| crystal | space group | system | theory | result |
|---|---|---|---|---|
| orthorhombic HfMoMn | Imma | - | r2SCAN meta-GGA | average volume per atom 16.5 Å³ per atom |
| orthorhombic Ti3Ge7O20 | Cmmm | - | r2SCAN meta-GGA | ε_inf 4.89; minimum optical phonon frequency at q = 0 85 cm⁻¹; highest Γ-point phonon frequency including LO–TO splitting 836 cm⁻¹; average frequency of the IR-active modes 215 cm⁻¹ |
| LaMn2Ni3 | P6/mmm | - | r2SCAN meta-GGA | net magnetic moment μ 1.42 Bohr magnetons per atom |
| orthorhombic FeAl6 | Cmcm | (101)-oriented surface, NM calculation | r2SCAN meta-GGA | work function Φ 4.25 eV |
| orthorhombic TiNi2Cu | Pmmn | - | r2SCAN meta-GGA | net magnetic moment μ 0.00 Bohr magnetons per atom |
| trigonal Sc4V2O9 | P-3c1 | - | HSE06, on the structure from r2SCAN+U | ε_inf 4.42 |
| AlCrO3 | R-3 | - | r2SCAN+U | density ρ 4.63 g cm⁻³; E_hull (compound itself excluded from the hull) 12 meV per atom |
| rhombohedral CdAlSbTe | R3m | NM calculation | r2SCANh | calculated energy band gap 0.00 eV |